First-principles data

| Compound | Symmetry | Theory | ΔE$_{g}$ (DFT) for the transition to the α-NaFeO$_{2}$-type phase [eV] | Relative volume change on going to the α-NaFeO$_{2}$-type phase [%] |
|---|---|---|---|---|
| CaGeN$_{2}$ | I-42d | the relaxation of a second structure type (r2SCAN) | -1.07 | -14.6 |